First-principles data

AuMgBa2 (#38); mBEEF; N(E) within ~0.2 eV of EF: 0.748 states/eV per atom; average electron speed at the Fermi level: 3.519 10⁵ m/s